Calculated properties

Ba1 O6 Sr1 Ti1 Zr1 (Pm) by AM05 → conduction-band effective mass 0.58 mₑ
B1 N1 (P-6m2), nanosheet, N = 3 layers by r2SCAN+rVV10 → conduction-band effective mass 0.49 mₑ
KZnF3 fluoroperovskite by DFT-PBE → conduction-band effective mass 0.43 mₑ
In2GaP3 (Cm) by DFT (LDA) → conduction-band effective mass 0.06 mₑ
Cd1 Pb3 S2 Se2 (I4/mmm) by DFT (r2SCAN) → conduction-band effective mass 0.31 mₑ
Bi1 Li4 Nb1 O12 Ta1 V1 (R3) by PW91 → conduction-band effective mass 1.67 mₑ
Mg2Zn5CdO8 (P1) by DFT-PBEsol → conduction-band effective mass 0.19 mₑ
ordered GeS0.5Se0.5 (P21/m) by rev-vdW-DF2 → conduction-band effective mass 0.25 mₑ
Ge2 N8 Si3 Zr1 (Pm) by DFT-PBEsol → conduction-band effective mass 0.47 mₑ
Cd3HgSb4S8Cl4 (Pm) by DFT-PBE → conduction-band effective mass 0.46 mₑ
orthorhombic SnSe (Pnma) by rev-vdW-DF2 → conduction-band effective mass 0.14 mₑ
Al2 Ga1 In1 O6 (R3) by DFT-PBE → conduction-band effective mass 0.28 mₑ